Calculated properties

With GGA-PBEsol, we obtain for the band of the bend of CH bonded to two C and Hf (mixed with the C-C stretch of CH bonded to two C and Hf; the 2nd highest in wavenumber of 5 such; 2 modes per cell) at the reacting site before the step O-Hf(C5H5)(OH)2* + H2O → O-Hf(OH)3* + CpH (earlier: HfCp(NMe2)3 binds at O-H and loses NMe2 as HNMe2, then H2O replaces the grafted group's NMe2 with OH, releasing HNMe2 (twice)) on α-cristobalite SiO2(101) with 4.9 single silanols per nm² (1.6 nm² cell) (remark: not checked against measurements) an infrared intensity (per cell, field normal to the surface) of 32 km/mol.